otherwise H-covered Si(001)-2×1, band of the bend of SiH bonded to three Si (2 modes per cell) at the reacting site after the step Ge2H6(g) → Ge2H5* + H* (at the two atoms of one dimer (bare Si and bare Si)), 2.4 nm² cell
functional: PBEsol
remark: not checked against measurements; the product may have lower forms
integrated IR absorption intensity per cell, polarised along the surface normal: 14 km/mol

ditantalum silicide in #140, free-standing (110) slab, 1.16 nm thick,, [1-1-1] transport at 300 K, 11 atomic layers, two Ta-terminated surfaces with an as-cut outer Ta–Si interlayer distance of 0.75 Å
functional: PBEsol on rescaled r²SCAN geometries
remark: not checked against measurements
Sharvin conductance per unit width with EF shifted by -0.2 eV: 8.15 G₀/nm
Sharvin conductance per unit width with EF shifted by -0.1 eV: 9.78 G₀/nm
Sharvin conductance per unit width with EF shifted by +0.1 eV: 8.16 G₀/nm
Sharvin conductance per unit width with EF shifted by +0.2 eV: 7.74 G₀/nm

hydroxylated α-Al2O3(0001), with 15.3 bridging OH per nm², band of the O-H stretch of hydrogen-bonded OH bonded to two Al (the higher in wavenumber of 2 such; one mode per cell) at the reacting site before the step O-H* + O-Hf(OH)3* → (O)2Hf(OH)2* + H2O (earlier: HfCl4 binds at O-H and loses Cl as HCl, then H2O replaces the grafted group's Cl with OH, releasing HCl (three times)), 1.4 nm² cell
functional: r²SCAN+rVV10
mean internuclear distance r of the bonds taking part in the stretch: 0.967 Å
bond-projected interatomic force constant in Cartesian coordinates: 46.7 eV/Å²
H···O hydrogen-bond length: 2.03 Å

pristine Ru(0001) slab, band of the bend of CH bonded to two C and Ru (mixed with the bend of CH bonded to two C; the 3rd highest in wavenumber of 6 such; 2 modes per cell) at the reacting site before the step C5H5* + H* → CpH (earlier: CpH dissociates at a bond to H), supercell cross-section 1.0 nm²
functional: rev-vdW-DF2
remark: such values missed their lab check in r2SCAN+rVV10
intensity-weighted ⟨ν̃_harm⟩: 1025 cm^-1

A-lanthanum(III) oxide, palladium interstitial
functional: DD-RSH-CAM
nearest-neighbour Pd–O distance, charge state -2: 2.63 Å

interstitial diffusion of C along the (131) twin boundary of the C54 phase of TiSi2, with a the shortest axis and c the longest
functional: RPBE
remark: not checked against measurements
E_seg relative to the same defect in bulk TiSi2 (negative = bound): -1.26 eV

hafnium mononitride in #225, diffusion of interstitial antimony
functional: r2SCAN
QTAIM (Bader) net atomic charge of Sb at the saddle point: -0.25 e
μ(Sb) at the transition state: 0 Bohr magnetons
saddle-point relaxation volume: 39.1 Å³
minimum Sb-N distance at the transition state: 2.07 Å
minimum Sb-Hf distance at the transition state: 2.39 Å

gas-phase dissociation Si(NMe2)3(OiPr)⁺ → Si(NMe2)2(OiPr) + NMe2⁺ (rearranged)
functional: ωB97M-V//ωB97X-D3(BJ)
remark: not checked against measurements
ΔE of dissociation at 0 K: 2.91 eV

Co(CO)3(NO)(g) + 2 SiH2Cl2(g) → CoSi2(s) + 3 CO(g) + NO(g) + 4 HCl(g)
functional: ωB97M-V with measured sublimation enthalpies and rev-vdW-DF2's formation energy of the solid
remark: this method missed its lab check
ΔH_rxn(298 K): 1.99 eV

pristine palladium (111) substrate, surface Pd atom (bonded to 9 Pd, and to Ru of the adsorbate; 0.1 Å above the adsorbate-free surface's top heavy atom; one of 2 alike) beside intact adsorbed Ru(EtCp)2, surface coverage 0.95 nm⁻²
functional: r²SCAN+rVV10
remark: partly dissociated, with a bond stretched by over 18%
smallest bonded Pd–Pd distance: 2.71 Å
d_max(Pd–Pd): 2.84 Å
r(Pd_surf–Ru_ads): 2.68 Å

amorphous SiO2 with 4.1 OH per nm², C atom (in C3H9O3Si; bonded to 3 H and O; one of 3 alike) of the adsorbed product of the step O-H* + SiPh(OMe)3 → O-Si(OMe)3* + C6H6, coverage 0.69 per nm²
functional: HSE06 ΔSCF on r²SCAN+rVV10 geometries
remark: not checked against measurements; one small patch, and a learned potential made the glass; the surface is metastable, as it has a lower form; the product may have lower forms
C 1s core-level shift referenced to C with 3 H neighbours and one O neighbour in SiPh(OMe)3 vapour: 0.10 eV

bare Cu(111), reaction Pt(MeCp)Me3 → Pt(MeCp)Me2* + Me* (dissociative adsorption), 0.88 nm² cell
functional: r²SCAN+rVV10
remark: crowded by its periodic images
Bader net atomic charge on the reacting Cu atom, transition state: 0.16 e
Bader net atomic charge on the reacting Pt atom, transition state: 0.23 e
Bader net atomic charge on the reacting C atom, transition state: -0.36 e